formula; space group; system; method; remark; formation energy E_f [eV]
schiavinatoite (BNbO4); -; neutral O vacancy, 36-atom supercell, referenced to the pure elements; SevenNet-l3i5 (machine-learned potential); -; 4.3
LiBr (lithium bromide); I4/mmm, no. 139; neutral H interstitial, +2% biaxial (001) strain, 32-atom supercell, Br-rich conditions; MACE-MPA-0 (machine-learned potential); -; 2.3
Mn6InGaC2; Fm-3m; neutral In vacancy, 40-atom cell, from the pure elements; DFT-PBEsol; -; 2.6
rock salt lead monoselenide; -; neutral H interstitial, Se-rich limit, 32-atom supercell; DFT (LDA); doubtful: it includes the strain energy of another functional's geometry; 1.0
BiSb5Se3Te6; Cm, no. 8; neutral Cu interstitial, 45-atom supercell, referenced to the pure elements; r²SCAN+D3(BJ); doubtful; 1.2
TaNbN; P31m, no. 157; neutral N vacancy (site 1 of 2), 27-atom supercell, referenced to the pure elements; DFT-PBE; -; 3.2
SrAg2Si2; I4/mmm, no. 139; neutral antisite Ag on the Si sublattice, 25-atom supercell, referenced to the pure elements; DFT-PBEsol; -; 0.9
BaPbNb2O6; Fm-3m, no. 225; neutral H interstitial, 30-atom supercell, referenced to the pure elements; DFT (r2SCAN); doubtful: it includes the strain energy of another functional's geometry; 1.0
Cd2HgS2Se; P3m1, no. 156; neutral antisite Cd on the Hg sublattice, 24-atom supercell, referenced to the pure elements; DFT-PBE; -; -0.9
AgNO3 (lunar caustic); R3c, no. 161; neutral Ag vacancy, 40-atom supercell, referenced to the pure elements; PET-OMat-S+D3(BJ) (machine-learned potential); -; 0.0
ordered Ge1.5Si1.5N4; R-3m, no. 166; neutral Ge vacancy (4-fold site), 28-atom supercell, referenced to the pure elements; MACE-MPA-0 (machine-learned potential); -; 5.5
Zn6S4SeTe; P3m1, no. 156; neutral S self-interstitial, 36-atom supercell, referenced to the pure elements; PBE+D3(BJ); doubtful: it includes the strain energy of another functional's geometry; 1.6